First-principles data

potassium silver fluoride KAg2F4 (space group C2/c) by r2SCAN shifted to the HSE06 gap → refractive index at 589 nm 0.59
TcO3F (space group P21/c), holes in the valence band by HSE06 + SOC (remark: The holes are so heavy that they may hop rather than move in bands, which the calculation assumes) → (PF/τ)_max (600 K) 18 ×10¹⁰ W/(m K² s), (PF/τ)_max (900 K) 18 ×10¹⁰ W/(m K² s)
Bi0.467As1.533Te3 (space group R-3m), random alloy by HSE06 → computed minimum direct energy gap 0.86 eV, computed bowing constant of the band gap -0.35 eV
BiSb3Te6 (space group R3m), holes in the valence band by r2SCAN + SOC (remark: The undoped crystal's own electrons and holes change the coefficient by 10 μV/K or more up to 10¹⁹ per cm³ at 300 K, up to 10¹⁹ at 600 K and up to 10²⁰ at 900 K, and the second set's often at heavier doping and lower temperature too. Those values hang on the gap, and on giving electrons and holes the same relaxation time. r2SCAN usually makes a gap too narrow. HSE06 gives these bands a gap of 0.13 eV) → Seebeck coefficient at 300 K and a carrier concentration of 1e+21 cm⁻³ 13 μV K⁻¹
intermetallic CoPd6Au (space group P4/mmm), 197Au Mössbauer spectrum by r2SCAN → gold quadrupole splitting Δ 0.13 mm/s, electric field gradient V_zz at Au 1.26 ×10²¹ V/m², EFG asymmetry parameter η at the Au site 0.00
SnEuTeO6 (space group P312) by r2SCAN → per-axis rms displacement of Eu atoms from equilibrium at 0 K 0.036 Å, per-axis rms displacement of Sn atoms from equilibrium at 0 K 0.032 Å, per-axis rms displacement of Te atoms from equilibrium at 0 K 0.030 Å, per-axis rms displacement of O atoms from equilibrium at 0 K 0.057 Å
TaAs(001) [I41md] deposited on Sr3BiN(100) [Pm-3m] by r2SCAN+rVV10 (remark: this method failed a lab check: work of separation) → work of separation 0.85 J/m2
Ca2Ir2Ge2B (space group C2/m) by r2SCAN → electric field gradient V_zz at Ir 4.93 ×10²¹ V/m², EFG asymmetry parameter η at the Ir site 0.55
zabuyelite (Li2CO3) (space group C2/c), T/K = 300 by r2SCAN → a-axis lattice thermal conductivity 13 W/m-K, LTC along the b-axis 11 W/m-K, κ_L along c 7.0 W/m-K; vs measured: thermal conductivity 1.463 W/(m K) (solid)
Ir2SnSi2 (space group I4/mmm) by r2SCAN → electric field gradient V_zz at Ir -17.0 ×10²¹ V/m², EFG asymmetry parameter η at the Ir site 0.00, magnitude of e²qQ/h at the Ir site 336 MHz, highest NQR transition frequency for Ir 168 MHz
strontium platinum antimonide SrPt2Sb2 (space group P4/nmm) by r2SCAN → hyperbolic window width 0.00 eV
Fe2NiAl4 (space group I4/mmm) by r2SCAN → Curie–Weiss temperature -68 K, spin-wave velocity v_sw (maximum) 170 km/s